Within PET-OMat-S (machine-learned potential), Co1 Cu1 In8 Pd2 (P422) is found to have a bulk modulus of 68 GPa.
Within DFT-PBEsol, Be2SeS (P-4m2) is found to have a calculated density of 3.454 g cm⁻³, an average nearest-neighbor distance of 2.140 angstrom, an average distance between Se and its 4 nearest neighbours of 2.201 angstrom and an average distance between S and its 4 nearest neighbours of 2.120 angstrom.
Within DFT-PBE, neutral Te on the Se site (site 1 of 3) in a sheet of Pt2 Se3 Te1 (24-atom cell, from the pure elements) is found to have an E_form of 0.0 eV.
Within DFT-PBEsol, the (11-20) surface of CdHgTe2 (P3m1) (9.2 Å film) is found to have an average nearest-neighbor distance of 2.758 angstrom, a slab thickness between the outermost nuclei of 7.318 angstrom and a minimum atomic pair distance r_min of 2.737 angstrom.
The (11-20) facet of Al1 Ga1 P2 (R3m) (3.9 Å film) was studied in DFT-PBE, where its electron affinity (EA) equals 3.7 eV.
Within DFT-PBEsol, the (010) facet of marcasite FeTe2 (Pnnm) (6.2 Å film) is found to have a computed bandgap energy of 0.0 eV. In experiments on bulk FeTe2 (marcasite, Pnnm), the band gap is 0.92 eV (polycrystal, thermal gap, from data above 600 K).
The (110) facet of cubic CdS (F-43m) (8.3 Å film) was studied in DFT-HSE06, where its computed bandgap energy equals 2.7 eV. As measured, bulk CdS (zincblende, F-43m) has a band gap of 2.4 eV (300 K, direct).
A Sn-for-Si substitution (site 2 of 3) in Ge3 N8 Si3 (Pm) (1 in 6) was studied in DFT-PBEsol, where its unit-cell parameter a equals 7.919 angstrom, its cell parameter along the b axis equals 3.039 angstrom, its c-axis lattice parameter equals 7.965 angstrom, its mean dopant–neighbour distance over the 4 closest atoms equals 1.982 angstrom and its volumetric strain based on volume per atom equals 3.890 %.
A neutral O vacancy (4-fold site) in KLaHf2O6 (I-42m) (40-atom cell, from the pure elements) was studied in DFT-PBEsol (remark: doubtful), where its E_form equals 6.5 eV.
A neutral Al vacancy in AlGaO3 (R3c) (40-atom cell) was studied in DFT-r2SCAN, where its total magnetic moment per cell equals 3 Bohr magnetons and its largest local magnetic moment (spin contribution) equals 0.530 Bohr magnetons.
Cd1 H8 Mg3 (Cmmm) was studied in PBE+D3(BJ), where its hole effective mass (harmonic mean over directions) equals 0.639 m0.
Within DFT-r2SCAN, Si2GeO6 (C2) is found to have an average distance between Si and its 4 nearest neighbours of 1.619 angstrom.